DFT results

| Crystal | Space group | Method | Remark | Result |
|---|---|---|---|---|
| chromium trifluoride (CrF3) | R-3c | HISS | - | calculated bandgap 5.94 eV |
| In2Al2AsBi3 | P3m1 | PBEsol | - | elastic constant C44 15.82 GPa; ν (Hill average) 0.307; polycrystalline longitudinal sound velocity 3.294 km/s; aggregate shear-wave velocity V_S 1.737 km/s; Debye temperature from elastic constants 181.4 K |
| Na3Sr3AsSb2 | P-62m | HSE06 | - | calculated bandgap 1.61 eV |
| ZrPt2Cu intermetallic | I4/mmm | EAM (force field) | doubtful: it relaxed to a cell whose proportions differ from the given one's by over 8% | bulk elastic modulus 164 GPa |